DFT results

formula, symmetry, method, remark, energy of mixing from KHInBP2O9 and RbHInBP2O9 in the P-1 structure [meV/atom]
RbKH2In2B2P4O18, P1, RPBE, doubtful: it includes the strain energy of another functional's geometry, 0.380